Simulation summary

| Compound | Space group | Theory | Total magnetic moment per atom [μB per atom] |
|---|---|---|---|
| orthorhombic Gd2Mg3Tl3 | Cmmm, No. 65 | r2SCAN meta-GGA | 0.00 |
| cubic Cs3In6Cl | Pm-3m, No. 221 | r2SCAN meta-GGA | 0.00 |
| MgMnS2 | C2/c | r2SCAN meta-GGA | 0.00 |
| LiFePt2 | P4/mmm | r2SCAN meta-GGA | 0.00 |